A Zr-for-Hf substitution in HfVCo4 (F-43m, no. 216) (site fraction 1/4) was studied in PBEsol (remark: doubtful), where its total magnetization of the cell equals 5.419 μB.

TiNbMo4 (Cmmm, no. 65) was studied in HSE06 (remark: doubtful: it includes the strain energy of another functional's geometry), where its formation energy equals -0.14 eV atom⁻¹.

NbV2(10-10) surface (P6_3/mmc, no. 194) (film 8.7 angstroms in thickness) was studied in r²SCAN, where its density of states N(E) averaged over approximately E_F ± 0.2 eV equals 1.128 states/eV per atom.

Within HSE03, TaCo3(0001) surface (P6_3/mmc, no. 194) (film 10.3 angstroms in thickness) is found to have a density of states N(E) averaged over approximately E_F ± 0.2 eV of 0.250 states/eV per atom, a spin polarization around the Fermi energy of 33.07 % and a largest local magnetic moment (spin contribution) of 1.746 μB.

Within HSE06, Mg2La3Au3Sn(0 1 0) surface (Amm2, no. 38) (film 6.5 angstroms in thickness) is found to have a workfunction of 2.87 eV.

Within r²SCAN+rVV10, manganic phosphate (Pnma, no. 62) (remark: not the ground state) is found to have a computed largest spacing between adjacent energy levels near the Fermi level of 0.745 eV and a computed electronic gap between occupied and empty levels of 0.144 eV.

IrPt3 (Pm-3m, no. 221) was studied in HSEsol, where its computed band-gap energy equals 0.00 eV.

Within PBEsol, a neutral W monovacancy (site 1 of 2) in HfW2TiO8 (Imm2, no. 44) (36-atom supercell, referenced to the pure elements) is found to have a formation enthalpy of 0.03 eV.

Mo5Ag(1 0 0) surface (P2/m, no. 10) (film 8.0 angstroms in thickness) was studied in r²SCAN, where its γ_surf equals 2.87 J/m^2.

Within SCAN+rVV10, an O-for-N substitution (3-fold site) in h-ditungsten trinitride (site fraction 1/24) is found to have a density of states N(E) averaged over approximately E_F ± 0.4 eV of 0.329 states/eV per atom.

A Mn-for-Si substitution in gupeiite (triiron silicide) (site fraction 1/8) was studied in LDA, where its density of states N(E) averaged over approximately E_F ± 0.4 eV equals 1.110 states/eV per atom, its spin polarization around the Fermi energy equals 32.55 %, its total magnetization of the cell equals 35.33 μB and its largest local magnetic moment (spin contribution) equals 2.327 μB.

Within PET-MAD-S 1.6 (machine-learned potential), NaLiNb2Se4 (P-3m1, no. 164) is found to have a lowest optical-branch frequency at the BZ center (negative for an imaginary mode) of 45.16 cm⁻¹.

Within r²SCAN+D3(BJ), a sheet of InSbS3 (C2/m) (2 layers) is found to have an electron affinity (EA) of 4.57 eV.

Within SG4, HfNbCSn (P-3m1, no. 164) is found to have a density of states N(E) averaged over approximately E_F ± 0.2 eV of 0.358 states/eV per atom.

Within LDA, a (001) film of scandium arsenide (roughly 14 Å in thickness, outermost Sc sites occupied by Lu) is found to have a density of states N(E) averaged over approximately E_F ± 0.2 eV of 0.143 states/eV per atom.

Within r²SCAN, a Hf-for-W substitution (site 1 of 2) in ordered W1.5Mo1.5Al (Pmm2, no. 25) (site fraction 1/12) is found to have a ΔE_sub of -0.11 eV.

Ti6N2O (P-31m, no. 162) was studied in r²SCAN+D3(BJ)-ATM, where its formation energy equals -1.66 eV atom⁻¹.

TiHf2NbC4(11-20) surface (R3m, no. 160) (film 6.4 angstroms in thickness) was studied in HSEsol (remark: doubtful: it includes the strain energy of another functional's geometry), where its γ_surf equals 3.82 J/m^2.

Within r²SCAN, the (110) surface of Ti3NSe (Cmcm) (12.2 Å film) is found to have a density of states N(E) averaged over approximately E_F ± 0.2 eV of 0.544 states/eV per atom.

Within PET-OMat-S (machine-learned potential), a Pd-for-Au substitution in CaAu4Cd2 (I4/mmm, no. 139) (site fraction 1/16) is found to have a ΔE_sub of -0.11 eV.

HfTa2NbC4 (R3m, no. 160) was studied in r²SCAN-L, where its density of states N(E) averaged over approximately E_F ± 0.4 eV equals 0.306 states/eV per atom.

Neutral interstitial Li in LiTlCl4 (C2/m, no. 12) (36-atom supercell, referenced to the pure elements) was studied in SevenNet-0+D3(BJ) (machine-learned potential), where its formation enthalpy equals -3.62 eV.

A Sb-for-Si substitution (site 1 of 2) in SnSi3C2Ge2 (C2, no. 5) (site fraction 1/18) was studied in HSE06, where its computed largest spacing between adjacent energy levels near the Fermi level equals 0.842 eV and its computed electronic gap between occupied and empty levels equals 0.000 eV.

A Si-for-Ga substitution in In5GaSe3S3 (P3m1, no. 156) (site fraction 1/4) was studied in SOGGA (remark: doubtful: the moment doesn't fit the electron count, so bands are partly filled on this k-mesh), where its total magnetization of the cell equals 0.743 μB and its largest local magnetic moment (spin contribution) equals 0.055 μB.

Within PET-MAD-S 1.6 (machine-learned potential), Mo3VSe5Te3 (Pm, no. 6) (remark: doubtful: it includes the strain energy of another functional's geometry) is found to have a formation energy of -0.59 eV atom⁻¹.

Cs2CaCd2S4 (C2/m, no. 12) was studied in PET-OMAD-S (machine-learned potential), where its modulus of rigidity (Hill average) equals 15.97 GPa, its VRH Young's modulus equals 40.34 GPa, its Poisson's ratio (Hill) equals 0.263, its aggregate compressional wave velocity V_P equals 3.376 km s⁻¹, its isotropic aggregate V_S equals 1.914 km s⁻¹ and its Debye temperature Θ_D from the average sound velocity equals 208.9 K.

A (100) film of ZrPd2Zn2 (ca. 11 Å thick, in the ordered crystal's own setting, outermost Pd sites occupied by Pt) was studied in PBEsol, where its density of states N(E) averaged over approximately E_F ± 0.2 eV equals 0.694 states/eV per atom.

A Cr-for-Fe substitution in Ba3Fe2SnO9 (P4/mmm, no. 123) (site fraction 1/4) was studied in r²SCAN+rVV10, where its total magnetization of the cell equals 14 μB.

Within HSE06, a neutral Al vacancy (next to 8 Cu and 4 Ti) in TiCu4ZnAl2 (P4/mmm) (32-atom cell, from the pure elements) (remark: doubtful: it includes the strain energy of another functional's geometry) is found to have a formation enthalpy of 2.74 eV.

Within rMS-RPBEl, a (001) film of lithium ytterbium oxide (roughly 7 Å in thickness, outermost Yb sites occupied by Fe) (remark: 4f moments left out) is found to have a density of states N(E) averaged over approximately E_F ± 0.2 eV of 0.074 states/eV per atom, a spin polarization around the Fermi energy of -45.86 % and a largest local magnetic moment (spin contribution) of 4.032 μB.

Sr2Cu3InGe4 (P-4m2) was studied in r²SCAN, where its lattice constant a equals 4.279 Å and its length of lattice vector c equals 10.78 Å.

CsKO8BrCl (R3m, no. 160) was studied in mTASK (remark: doubtful), where its effective mass of electrons equals 2.10 m_0.